Calculated properties

We ran r2SCAN on La2AgIn7 (P4mm) and found that its CIELAB lightness is 83, its CIELAB a* (+ red, − green) is 0.00, its CIELAB b* is 0.00 and its chroma (C*$_{ab}$) is 0.00.
We ran r2SCAN on Sr2MgAg4Sn3 (P-4m2) and found that its CIELAB lightness is 78, its CIELAB a* (+ red, − green) is -2, its CIELAB b* is 10 and its chroma (C*$_{ab}$) is 10.
We ran r2SCAN on BaCuInSn2 (Imm2) and found that its CIELAB lightness is 81, its CIELAB a* (+ red, − green) is 0.00, its CIELAB b* is -2 and its chroma (C*$_{ab}$) is 2.
We ran r2SCAN on InCu$_3$Y$_2$ (Fmmm, No. 69) and found that its CIELAB lightness is 83, its CIELAB a* (+ red, − green) is 1, its CIELAB b* is 23 and its chroma (C*$_{ab}$) is 23.
When In$_4$Pt$_3$PdBa$_2$ (P$\bar{4}$m2, No. 115) is calculated with r2SCAN, the CIELAB lightness is 82, the CIELAB a* (+ red, − green) is -2, the CIELAB b* is 16 and the chroma (C*$_{ab}$) is 16.
We ran r2SCAN on hcp Ir (P63/mmc) and found that its CIELAB lightness is 85, its CIELAB a* (+ red, − green) is -1, its CIELAB b* is -3 and its chroma (C*$_{ab}$) is 3.
We ran r2SCAN on Pt$_2$Rh$_3$Ca$_8$ (Cmmm, No. 65) and found that its CIELAB lightness is 78, its CIELAB a* (+ red, − green) is 0.00, its CIELAB b* is 10 and its chroma (C*$_{ab}$) is 10.
We ran r2SCAN on Ca4PtAg3 (Pm) and found that its CIELAB lightness is 82, its CIELAB a* (+ red, − green) is -1, its CIELAB b* is 8 and its chroma (C*$_{ab}$) is 8.